Simulation summary

Formula & Symmetry & Case & Theory & Result & expt. \\
\hline
tetragonal Ni$_{8}$Cu & I4/mmm & (110)-oriented surface, thickness t = 20.8 Å & DFT-PBEsol & net magnetization 0.54 Bohr magnetons per atom & - \\
monoclinic CaAl$_{2}$O$_{4}$ & P2$_{1}$/m & - & DD-r2SCANH & energy at which optical absorption first reaches 10 per micrometre 8.987 eV; R at 589 nm 5.944 %; index of refraction at 589 nm 1.645; imaginary part of the refractive index at 589 nm 0.000; index of refraction at 193 nm 1.761; imaginary part of the refractive index at 193 nm 0.000 & CaAl2O4 (P21/c): refractive index = 1.643 (at 589 nm) \\
tetragonal Fe$_{2}$Pt$_{3}$Ni & P4/mmm & (110)-oriented surface, thickness t = 5.7 Å & PBEsol+DMFT & max. long-lived d moment (PM state) 2.930 μ_B; maximum short-time (τ = 0) d-shell moment 3.051 μ_B & - \\
cubic Ra$_{2}$ScSbO$_{6}$ & Fm-3m & - & DFT-r2SCAN & average electron effective mass 0.59 m₀ & - \\
orthorhombic Pd$_{2}$Au$_{5}$Ag & Pbam & - & DFT (LDA) & DOS within ~0.4 eV of E$_{F}$ 0.382 states/eV per atom & - \\
orthorhombic Y$_{2}$Pd$_{4}$GaSn$_{3}$ & C222 & Pt$_\text{Pd}$ (site 2 of 3), 1 out of 12 & DFT-HSE06 & DOS within ~0.4 eV of E$_{F}$ 0.407 states/eV per atom & - \\
monoclinic Pb$_{3}$CdSnTe$_{5}$ & Cm & - & DFT-HSE06 & calculated largest gap near E$_{F}$ 0.707 eV; calculated energy separation between the highest filled and lowest empty states 0.707 eV & - \\
Ta2MoAlN2 & P21/m & W substituting for Ta (site 1 of 2), 1 in 8 & DFT-HSE06 & DOS within ~0.4 eV of E$_{F}$ 0.283 states/eV per atom & - \\
Hf2ZrSe6 & C2/m & sheet, 1 layer & r2SCAN+D3(BJ) & E$_{vac}$ − E$_{CBM}$ 5.02 eV & - \\
MgZn2-type YbCd$_{2}$ & - & - & DFT-PBEsol & E$_{f}$ -0.33 eV/atom & - \\
V3Mn & Fm-3m & (110) surface, 6.1 Å film & MVS & calculated electronic band gap 0.00 eV & - \\
Mg2Sc2Ag3 & R-3m & (0001) surface, 7.1 Å film & vdW-DF & DOS within ~0.2 eV of E$_{F}$ 0.698 states/eV per atom & - \\